Calculated properties

According to rev-vdW-DF2, the splitting of CH3C(CH)NCHCH* into CH3CCH* and CHCHN* on the (010) face of NiSi terminated by nickel and silicon (b the shortest axis, c the longest) has a dTS(N-C), breaking bond of 2.13 Å, an absolute value of the transition-state imaginary frequency, frozen slab of 190 cm⁻¹, a net Bader charge of the adsorbate at the transition state of -2.74 e and a ZPE correction to Ea,fwd of -0.10 eV. According to rev-vdW-DF2, the reaction iPr-amd* → CH3CH(CH3)NC(CH3)N* + CH3CHCH3* on Al/Cu-terminated θ-CuAl2(101) (iPr-amd: N,N'-diisopropylacetamidinate) has a dTS(N-C), breaking bond of 2.51 Å, an absolute value of the transition-state imaginary frequency, frozen slab of 205 cm⁻¹, a net Bader charge of the adsorbate at the transition state of -1.37 e and a ZPE correction to Ea,fwd of -0.15 eV.